Formula	Case	Theory	Remark	Result
interstitial H near the interface of SiO2 on Si0.75Ge0.25(110) strained to Si	5.2 Å into the amorphous SiO2 from interface 2, bonded to 1 O at charge +1, bonded to 1 Si at charge -1	HSE	one site in one model; one charge is only metastable; its depth differs with its charge; this method missed its lab check	+1/0 CTL relative to the Si₀.₇₅Ge₀.₂₅ VBM 1.69 eV; E_CBM(Si₀.₇₅Ge₀.₂₅) − ε(+1/0) -0.80 eV; Fermi level above the amorphous SiO₂ VBM at which charge states +1 and 0 have equal formation energy 5.55 eV; (+1/0) charge transition level below the CBM of amorphous SiO₂ 1.92 eV; +1/-1 CTL relative to the Si₀.₇₅Ge₀.₂₅ VBM 1.02 eV; E_CBM(Si₀.₇₅Ge₀.₂₅) − ε(+1/-1) -0.13 eV
a Si vacancy with added H near the interface of HfO2/SiO2 on Si0.75Ge0.25(001) strained to Si	3.1 Å into the Si0.75Ge0.25 from interface 1, the upper (001) face of Si0.75Ge0.25 against SiO2	HISS	one site in one model; a metastable level in HSE06; the same calculation in HSE06 missed its lab check	0/-1 CTL relative to the Si₀.₇₅Ge₀.₂₅ VBM 0.80 eV